Simulation summary

* potassium borofluoride [I4₁/amd, tetragonal]: r²SCAN+rVV10 density 2.42 g/cm³, energy above competing phases 41 meV/atom, cohesive energy 5.04 eV/atom [expt.: KBF4 (Pnma): density = 2.5 g/cm³ (printed as relative density)]
* Ge2TeSe [R3m], gap: G0W0, wavelength: 1064, thickness: 500: r²SCAN theoretical Kane energy of the transition across the least direct gap 2.31 eV
* Pb2YSbO6 [C2/c]: HSE theoretical least direct gap 3.95 eV
* Ba2ZnMoO6 [Fm-3m]: r²SCAN with independent particles and HSE06's gap, where absorption reaches 1 per μm (remark: by direct transitions alone, 0.24 eV above the indirect gap) photon energy at which absorption reaches 1 per μm 3.87 eV
* Li₂MgSb₂Zn [I-42d, tetragonal]: rev-vdW-DF2 volume 23 Å³ per atom
* Ir₂LuSc [Fm-3m, cubic]: r²SCAN phonon-limited resistivity at 300 K along the best direction in r2SCAN 3.54 μΩ cm, ratio of the highest to the lowest resistivity by direction in r2SCAN 1, phonon-limited resistivity at 77 K by Ziman's formula 0.63 μΩ cm, rise of the phonon-limited resistivity with temperature at 300 K in r2SCAN 0.36 % per K, Drude lifetime of the electrons at 300 K in r2SCAN 92.1 fs, plasma energy in r2SCAN 3.87 eV
* Hf₃N₁₂Sc₂Ti₇ [P-3m1, trigonal]: r²SCAN density 7.57 g/cm³, energy above competing phases 36 meV/atom, cohesive energy 6.85 eV/atom, states at Fermi level 0.33 per eV per atom
* AlNbO₃ [P-6m2, hexagonal]: r²SCAN density 5.47 g/cm³, energy above competing phases 18 meV/atom, cohesive energy 6.64 eV/atom
* Bi₂CdHfO₆ [R3, rhombohedral]: r²SCAN with spin-orbit coupling spin splitting at the valence edge in r2SCAN 15 meV, spin splitting at the conduction edge in r2SCAN 362 meV, Rashba coefficient of the conduction edge in r2SCAN 1.18 eV Å, share of the conduction edge's spins on one axis in r2SCAN 97 %, overall share of the conduction edge's spins on one axis in r2SCAN 88 %
* Cl₆Cs₂HgPd [I4/mmm, tetragonal]: r²SCAN mean electron effective mass 1.78 electron masses
* BaH₄Mg [Cmcm, orthorhombic]: HSE theoretical least direct gap 3.57 eV
* CaIn₄Sn₃ [P4/mmm, tetragonal], wavelength: 532, thickness: 10: PBE, from the optical spectrum plasma energy of the free electrons 6.39 eV